| formula | space group | case | method | remark | net spin magnetization integrated over the cell [μ_B] | maximum local spin moment [μ_B] |
|---|---|---|---|---|---|---|
| Cs2SiF6 | Fm-3m | Al substituting for Si, 1 in 4 | BEEF-vdW | - | 0.997 | 0.138 |
| Hf2ZrSn2Se10 | P-3m1 | neutral Se vacancy (site 4 of 5), 45-atom cell | rVV10 | doubtful: the moment doesn't fit the electron count, so bands are partly filled on this k-mesh | 1.386 | 0.252 |
| Mg2SiTe4 | I-42m | Sb_Te defect, on 1 of 20 sublattice sites | r²SCAN+D4 | - | 1 | 0.237 |
| copper gallium aluminum oxide CuGa3Al2O8 | Imm2 | N_O defect (next to 2 Al and 2 Ga), on 1 of 16 sublattice sites | r²SCAN+rVV10 | - | 1 | 0.405 |